Formula  Space group  System  experiment  Method  Result
trigonal Ga₅InP₆  No. 157  -  -  PET-OMAD-S (machine-learned potential)  V/N 20.9 Å³/atom
hexagonal B₄HfY  No. 191  -  -  DFT-PBEsol  elastic stiffness constant C33 402.3 GPa; elastic stiffness constant C44 216.6 GPa; orientationally averaged unscreened plasma frequency 5.446 eV; intraband plasma frequency ω_p (E ∥ ab) 5.683 eV; ω_p ∥ c 4.937 eV; (ρλ)_avg over directions 12.41 10⁻¹⁶ Ω m²
tetragonal HgW₈  No. 139  -  -  HSE12s  computed band gap 0.00 eV
Zr3RhIn3Ge2  P-62m  -  -  DFT-r2SCAN  V/N 19.5 Å³/atom
orthorhombic Cd₃S₂Se  No. 44  -  -  DFT-PBEsol  softest optical mode frequency at q = 0 (negative if unstable) 44.57 1/cm; Tr(κ_L)/3 at room temperature 9.514 W/mK; lattice thermal conductivity (κ_xx + κ_yy + κ_zz)/3 at room temperature with one isotope per element 9.811 W/mK
monoclinic Ge₃PbSe₂Te₂  No. 8  -  -  DFT-HSE06  computed minimum direct band gap 1.046 eV
orthorhombic MoP₄TaZr₂  No. 25  -  -  AM05  DOS within ~0.2 eV of E_F 0.665 states/eV per atom
orthorhombic BrCl₃Zr  No. 31  in the unit cell of SnCl₃Br  -  r2SCAN+D3(BJ)  computed minimum direct band gap 4.299 eV
hexagonal IRb  No. 194  -  IRb (cubic, Fm-3m): density 3.55 g/cm³ (298 K)  DFT-r2SCAN  crystallographic density D_x 3.471 g/cm^3; avg. NN distance r_NN 3.708 Å; a-axis lattice constant 5.109 Å; unit-cell parameter c 8.990 Å; shortest distance between rubidium and a neighbouring atom 3.708 Å
Pb2NiF6  P-3  -  -  BEEF-vdW  Debye characteristic temperature from elastic data 231.0 K
monoclinic ordered Ba₀.₅Sr₁.₅MgSb₀.₅As₁.₅  No. 8  -  -  DFT-PBEsol  formation energy from the elements -1.02 eV/atom
trigonal PbSiSn₂  No. 156  P = 1.5 GPa  -  PET-MAD-S 1.6 (machine-learned potential)  softest optical mode frequency at q = 0 (negative if unstable) 21.84 1/cm